Calculated properties

r2SCAN meta-GGA gives YScAl6 in P-6m2 a density of states at the Fermi level of 0.39 per eV per atom.